DFT results

When the reaction AsH3(g) → AsH2* + H* (dissociative adsorption) at the two atoms of one dimer (bare Si and bare Si) on biaxially strained (+3.0%) clean Si(001)-(2×1) (2.51 nm² slab cell) is calculated with r2SCAN+rVV10, the ΔE_ZPE of the intrinsic activation barrier (adsorbed state → TS) is -0.09 eV, the ZPE correction to the apparent activation barrier, measured from the separated reactants is -0.01 eV, the ZPE(adsorbed state before reaction) − ZPE(separated reactants) is 0.08 eV and the ΔE_ZPE of the product state, referenced to the separated reactants is 0.07 eV.